amorphous InGaZnO4 with a low mass density of 5.24 g cm⁻³, Zn atom (bonded to 4 O; 3.83 Å from the defect) at an O vacancy holding one H (charge -1; as H on metal; the missing O was bonded to 2 In and 2 Zn; nearest metals Zn at 2.1 Å, In at 2.2 Å, In at 2.3 Å, Zn at 2.3 Å and Ga at 3.4 Å) / LAK on r2SCAN geometries (remark: such values missed their lab check; a learned potential made the glass; it may ionize in a larger cell; metals trap two of the electrons, and in HSE06 such forms are almost never as stable as charge +1) / ⁶⁷Zn quadrupolar coupling constant C_Q: -33.1 MHz